Calculated properties

PBE gives the Au_Ru defect in trigonal zirconium ruthenium phosphide (ZrRuP) in P31m (1/9 substitution) a lattice constant a of 6.467 angstrom, a cell parameter along the c axis of 3.841 angstrom, an average distance from the dopant site to its 12 nearest neighbors of 2.839 angstrom and a change in average atomic volume of 1.205 %.
PET-OMat-S (machine-learned potential) gives monoclinic Al₂N₅Sc₂Y in C2/m a cell volume per atom of 11.0 Å^3/atom.
LDA predicts that a (010) slab of orthorhombic AlBN₂ in Pmc2₁ (thickness t = 15.0 Å) has an electron affinity χ of 3.37 eV.
PBEsol gives a (11-20) slab of rhombohedral MgTe₂Zn in R3m (thickness t = 4.4 Å) a surface energy σ of 0.29 J/m2.
PET-OMAD-S (machine-learned potential) predicts that the neutral V_Bi defect in cubic BiNb₆Sb in Pm-3 (32-atom supercell, elemental reference states) has a defect formation energy of 3.43 eV.
PBE+D3(BJ) gives tetragonal AsIn₄PSb₂ in P-42m a ΔEf of -0.09 eV per atom.
PET-MAD-S 1.6 (machine-learned potential) predicts that a (10-11) slab of rhombohedral dibarium nitride (Ba₂N) in R-3m (thickness t = 10.1 Å) has a surface energy σ of 0.31 J/m2.
r2SCAN predicts that the (110) surface of TaVC2 in P4/mmm (4.4 Å film) has a surface energy σ of 1.66 J/m2.